Calculated properties

With GGA-PBEsol, we obtain for monoclinic LuO7ScSi2 [C2] a shear modulus (Hill average) of 68.07 GPa, a Young's modulus (Hill average) of 178.4 GPa and a hole mass (harmonic mean over directions) of 2.529 m_e.

With PET-OMAD-S+D3(BJ) (machine-learned potential), we obtain for rhombohedral Bi4SeTe2 [R-3m] (under uniaxial strain of +1.6% in the [1-100] direction) (remark: without LO-TO splitting) a highest zone-center phonon frequency of 137 cm⁻¹.

Calculations on Pt3PdGe2Si2 [Pm] (+1.6% uniaxial strain along [001]) with MS2 yield a density of states within about 0.2 eV of the Fermi level of 0.256 states/eV per atom.

With HSE06@PBE, we obtain for monoclinic ordered In0.75Al0.25N [Pm] (-1.5% (001) biaxial strain) a calculated band gap of 1.39 eV.